Calculated properties

crystal & symmetry & case & method & remark & result \\
\hline
bare Al(111) & - & band of the rock of CH3 bonded to N (the 3rd highest in wavenumber of 3 such; one mode per cell) at the reacting site before the step SiMe3* → SiMe2* + Me* (earlier: SiMe3(NMe2) dissociates at its bond to NMe2), 1.1 nm² cell & GGA-PBEsol & not checked against measurements & per-cell infrared absorption intensity for light polarized normal to the surface 0.0 km/mol \\
hydroxylated α-cristobalite SiO$_{2}$(101) (single silanols, 4.9 OH/nm²) & - & band of the Si-O stretch of OH bonded to Si (mixed with the motion of the slab's own bonds; 5 modes per cell) at the reacting site after the step O-SiMe3* + Al2Me6 → O-Al2Me5* + SiMe4 (earlier: SiMe3(NMe2) binds at O-H and loses NMe2 as HNMe2), slab model with a cell area of 1.6 nm² & r2SCAN+rVV10 & such values missed their lab check in r2SCAN+rVV10; the product may have lower forms & intensity-weighted band centre (harmonic) 968 1/cm; harmonic freq. (deuterated, H → D) 945 1/cm \\
Li/Y co-doped zinc-blende ZnO (8.33% Li and 8.33% Y, as fractions of cation sites) & - & zero external stress, random alloy modelled by one Zn$_{40}$Li$_{4}$Y$_{4}$O$_{48}$ SQS & HSE06 on r2SCAN+rVV10 geometries & not checked against measurements & ΔE$_{v}$ relative to wurtzite (anion alignment) -0.05 eV; LUMO level relative to the wurtzite phase's LUMO, aligned at the anions -0.12 eV \\
amorphous ZrO$_{2}$/amorphous Al$_{2}$O$_{3}$ heterostructure & - & O vacancy (charge +1; spin moment 1 μB; 0.5 Å into the amorphous Al2O3 from the interface; nearest its centre are Al at 1.8 Å, Zr at 2.0 Å and O at 2.1 Å) in a stack & PBEsol on HSE06 geometries & atoms' shifts narrowly missed their lab check; one small model of the interface & initial-state Al 2p binding energy shift due to the defect, for a single atom 1.8 Å from the defect centre 0.14 eV; initial-state Zr 3d binding energy shift due to the defect, for a single atom 2.0 Å from the defect centre 0.20 eV; initial-state O 1s binding energy shift due to the defect, for a single atom 2.1 Å from the defect centre 0.25 eV; initial-state O 1s binding energy shift due to the defect, for a single atom 2.4 Å from the defect centre 0.20 eV; initial-state Al 2p binding energy shift due to the defect, for a single atom 2.5 Å from the defect centre -0.32 eV; initial-state O 1s binding energy shift due to the defect, for a single atom 2.6 Å from the defect centre 0.30 eV \\
bixbyite In$_{2}$O$_{3}$ & Ia$\bar{3}$ & magnesium replacing indium next to aluminum replacing indium, charge 0, spin 1/2, on the In site with 6 O at a mean 2.18 Å and the In site with 6 O at a mean 2.19 Å, about C1 symmetry, nucleus: Al with 6 O at 1.92 to 2.02 Å, part of the defect, 1.97 Å from the atom with the most spin & HSE & a lower, rearranged state exists; the isotropic part lacks core polarization & aluminum-27 A-tensor principal value closest to zero -20.0 MHz; intermediate-magnitude principal value of the ²⁷Al hyperfine tensor -22.5 MHz; ²⁷Al principal hyperfine constant A$_{ii}$ (largest in magnitude) -22.6 MHz \\
regular near-interface Ge-Ge bond in a nitrided-GeO$_{2}$/Ge(001) stack & - & 0.1 Å deep in the a-GeO$_{2}$ layer measured from interface 2, bonded to 3 Ge and 1 O & HISS & one site in one model; shallow levels aren't counted & single stable charge state over the full range of E$_{F}$ in the Ge gap 0.00 e \\
thermal ALD of NiAl on Al-terminated NiAl(100) from Ni(Me-amd)2, then AlH3(N(CH3)3) & - & doses: 10 Pa for 2 s then 100 Pa for 10 s, with 5 s purges, Me-amd: N,N'-dimethylacetamidinate & a mean-field microkinetic model on r2SCAN+rVV10//rev-vdW-DF2 (worse than guessing on published processes) & this model missed its lab check; growth from the precursor alone may be false; the precursor already loosens a ligand as it lands; the model has no sink for the precursor's carbon, so any that stays limits growth; saturation is unsure, as dense layers rebuild the surface; unlimited, CVD-like growth from an endless supply of gas, with solid C favoured; the co-reactant alone keeps depositing its own metal & net growth per cycle (GPC) of Al at 100 °C 0.66 atoms/nm²; net growth per cycle (GPC) of Ni at 100 °C 0.60 atoms/nm² \\
argutite (GeO$_{2}$) & - & chromium replacing germanium, charge -1, spin 3/2, about D2h symmetry, nucleus: Ge with 6 O at 1.84 to 1.92 Å, 2.86 Å from the atom with the most spin, mean of 2 alike & PBEsol on HSE06 geometries & - & ⁷³Ge quadrupolar coupling constant -21.7 MHz; atomic spin population (Voronoi partitioning) 0.009 electrons \\
amorphous In-Ga-Zn oxide (In:Ga:Zn = 3:1:1) & - & 11 O atoms (those within 4 Å of the defect) at interstitial H (charge -1; as H on metal; nearest metals In at 1.9 Å, In at 1.9 Å, Ga at 3.2 Å, Ga at 3.3 Å and Ga at 3.3 Å) & r²SCAN & not checked against measurements; a learned potential made the glass; usually not the lowest form at this charge; without the cell's charged background, about 0.2 eV higher per unit of positive charge & mean initial-state chemical shift in O 1s binding energy with respect to the same sites in the defect-free host -0.13 eV \\
Th diffusion along the coincidence interface of Ir(111) with two sheets of graphene & - & coincidence lattice of 13:16 surface meshes, azimuthal rotation 13.9°, graphene strained by -0.5% and -0.5% & rev-vdW-DF2 & the same calculation in r2SCAN missed its lab check; an idealized interface & Q ∥ [$\bar{1}$01] (incl. any defect formation) 3.35 eV; Q ∥ [1$\bar{2}$1] (incl. any defect formation) 3.35 eV; change in diffusion activation energy from bulk to boundary (direction of lowest activation energy) 0.21 eV; lowest grain-boundary diffusion activation energy relative to bulk, including the segregation energy -4.29 eV \\
amorphous mixed oxide of indium, gallium and zinc in the atomic proportions 3:2:1 & - & O atom (bonded to 2 In, 1 Ga and 1 Zn; 2.50 Å from the defect) at interstitial H (charge -1; as H on metal; nearest metals Ga at 1.7 Å, Ga at 1.9 Å, Ga at 2.8 Å, Ga at 2.9 Å and In at 3.3 Å) & LAK on r2SCAN geometries & such values missed their lab check; a learned potential made the glass; usually not the lowest form at this charge & ¹⁷O C_Q -1.96 MHz \\
Ga-Zn-O in the amorphous phase (Ga:Zn at. ratio 5:1) & - & Ga atom (neighbours O at 1.81, 1.87 and 1.93 Å; nearest metal Ga at 2.97 Å; 1.5 Å from the defect) with the most spin in its sphere at an O vacancy (charge +1; the missing O was bonded to 3 Ga; nearest metals Ga at 1.5 Å, Ga at 1.7 Å, Ga at 3.0 Å, Ga at 3.2 Å and Ga at 3.6 Å) & r²SCAN & a learned potential made the glass; this form is never the stable one in HSE06 & s-orbital spin population in the atom's PAW sphere 0.056 electrons; atomic p spin population (PAW sphere) 0.078 electrons; d contribution to the atomic spin moment inside the PAW sphere 0.016 electrons \\
cubic BN (F-43m) doped with Be on 6.25% of the B sites (5.3×10²¹ cm⁻³) & - & regularly spaced neutral dopants, constrained to the pristine r2SCAN cell, no SO coupling & r²SCAN & the same calculation in HSE06 missed its lab check & hole Drude effective mass 0.811 mₑ; bare plasma energy 3.01 eV \\
product complex of the gas-phase protolysis Ni(EtCp)2 + HI → Ni(EtCp)I + EtCpH & - & triplet; EtCpH: 1-ethylcyclopentadiene & r2SCAN-D4//ωB97X-D3(BJ) & not checked against measurements & H$_{rel}$ (298 K, separated reactants as zero) -53.4 kJ mol⁻¹ \\
lone Ir ad-atom on Mo(100) & - & - & r2SCAN+rVV10 & this method missed its lab check on barriers; the slab's magnetism may be an artefact & hopping diffusion barrier E$_{hop}$ along the lowest-barrier direction 1.284 eV; exchange diffusion barrier with a surface atom 1.099 eV \\
gas-phase dissociative electron attachment e⁻ + Pt(CO)3(CNMe) → Pt(CO)2(CNMe)⁻ + CO & - & CNMe: methyl isocyanide & PBE0-D3(BJ)//ωB97X-D3(BJ) & not checked against measurements & thermodynamic threshold (T = 0 K) -0.18 eV \\
CW$_{2}$ & P$\bar{3}$1m & vacancy-assisted sodium migration, occupying the W lattice site, associated with a missing W atom & optB86b-vdW on r2SCAN geometries & not checked against measurements & impurity–vacancy binding energy (positive if attractive) 0.41 eV \\
hydrogenated amorphous silicon carbonitride (SiCN:H) with 21% H (modelled as Si46N32C26H28) & - & reaction Si-H + H2 → Si-H + H2 of one molecule with one Si-H bond, at one 1.49 Å bond picked for a low transition state, with the attacked Si bonded to 1 H, 1 N and 2 C, and the leaving H to 1 Si & PBE0-D3(BJ) on r2SCAN+rVV10 geometries & barely checked against measurements; the glass is a bond-switching model; other bonds change too; this glass's gap and easiest reactions may be those of defects; probably about 0.2 eV too low, to judge by coupled cluster on molecules & transition-state energy relative to the gas-phase molecule and pristine glass 2.11 eV; ΔE‡ relative to the molecule's lowest minimum beside the bond 2.28 eV \\
an adlayer of N(CH3)3 on Al/Cu-terminated η2-CuAl(001) (axes b < c < a) & - & 1.23 nm² cell & optB88-vdW//rev-vdW-DF2 & not checked against measurements & average chemisorption or physisorption energy per adsorbate at 0.8 per nm², negative if bound -1.31 eV; average chemisorption or physisorption energy per adsorbate at 1.6 per nm², negative if bound -1.27 eV; average chemisorption or physisorption energy per adsorbate at 2.4 per nm², negative if bound -1.20 eV \\
bare Rh(111) slab & - & Al atom (in C2H6Al; bonded to 2 C, and to 3 Rh of the surface) of the adsorbed product of the step AlMe3 → AlMe2* + Me*, adsorbate coverage of 1.01 per nm² & r2SCAN ΔSCF on r2SCAN+rVV10 geometries & not checked against measurements; the product may have lower forms & core-level Al 2p3/2 binding-energy shift (relative to Al bonded to 3 C in gaseous AlMe3, after adding the adsorbate-free surface's work function) -1.65 eV; initial-state part of the Al 2p3/2 shift (relative to Al bonded to 3 C in gaseous AlMe3, after adding the adsorbate-free surface's work function) 1.54 eV; final-state (screening) part of the Al 2p3/2 shift (relative to Al bonded to 3 C in gaseous AlMe3, after adding the adsorbate-free surface's work function) -3.19 eV \\
stack of MoSe2, MoSe2 and WSe2 (bottom to top) in AbA CaC BcB stacking & - & stacking order: bottom → top, anions: uppercase, in-plane lattices: strained to match & optB86b-vdW & not checked against measurements; sensitive to the choice of valence shells & interlayer binding energy per unit area per interface 24.95 meV/Å^2 \\
gaseous SbCl2(OiPr)⁺ & - & doublet, cation of: dichloro(isopropoxo)antimony & ωB97X-D3(BJ) & the ion is at best metastable & ZPVE 2.688 eV \\
diamond (C) & - & interstitial carbon next to a substitutional germanium impurity, charge -2, Cs symmetry, local vibrational mode: the 2nd highest of 5 found about its light atoms & HSE06 at r2SCAN's lattice & the defect has a further local mode, which wasn't calculated & harmonic frequency 1660 1/cm \\
initially bare MgO(100), then modified (O replaced by 2 Cl: 5.7 per nm²) & - & recoil ejection of MgCl from the surface, kick along the outward normal to the group MgCl as a whole with ligands that it shared with its neighbours, which has 5 Mg-Cl and 1 Cl-Mg bonds to the surface and whose Mg lies 1.42 Å below the highest atom, 1.41 nm² cell at 0 K, one trajectory after a recoil of 7.92 eV, the departing fragment being the kicked atoms with any ligands that hung on them, less any that have broken away & r2SCAN molecular dynamics & - & sum of the atomic-sphere magnetic moments of the departing fragment at 88.63 fs 0.00 Bohr magnetons; sum of the atomic-sphere magnetic moments of the departing fragment at 113.99 fs 0.00 Bohr magnetons; sum of the atomic-sphere magnetic moments of the departing fragment at 140.81 fs 0.00 Bohr magnetons; sum of the atomic-sphere magnetic moments of the departing fragment at 170.06 fs 0.00 Bohr magnetons; sum of the atomic-sphere magnetic moments of the departing fragment at 208.69 fs 0.00 Bohr magnetons; sum of the atomic-sphere magnetic moments of the departing fragment at 258.55 fs 0.00 Bohr magnetons \\